Calculated properties

According to r2SCAN+SOC, V2WMo2 in R-3m has a DOS near EF (about ±0.2 eV) of 0.560 states/eV per atom.

At the MGGAC level, the (010) surface plane of dinickel silicide in #59 (5.6 Å slab) shows a DOS near EF (about ±0.2 eV) of 0.616 states/eV per atom.

At the DFT (PBEsol) level, the (110) surface plane of Ag3La5 in #123 (5.3 Å slab) shows a DOS near EF (about ±0.2 eV) of 1.359 states/eV per atom.

According to HSEsol+SOC, a 2D slab of tantalum diselenide in #64 (1-layer-thick film) has a DOS near EF (about ±0.2 eV) of 0.488 states/eV per atom.

At the hybrid DFT (HSE06) level, the (100) surface plane of Sc4AsTe3 in #139 (14.2 Å slab) shows a DOS near EF (about ±0.2 eV) of 0.480 states/eV per atom.

According to DFT (PBEsol), YLa4Se5 in #139 has a DOS near EF (about ±0.2 eV) of 0.606 states/eV per atom, a GH of 35.45 GPa, a Young's modulus (Voigt–Reuss–Hill average) of 92.48 GPa, an elastic stiffness constant C11 of 125.8 GPa, an elastic stiffness constant C12 of 91.82 GPa and an elastic stiffness constant C13 of 18.96 GPa.

According to r2SCAN+rVV10, ScMgS2 in #166 has a DOS near EF (about ±0.2 eV) of 0.416 states/eV per atom and a mean Fermi speed of 4.700 10⁵ m/s.

At the optPBE-vdW level, the (001) surface plane of ZnIr6Ti5 in #71 (18.5 Å slab) shows a DOS near EF (about ±0.2 eV) of 0.811 states/eV per atom.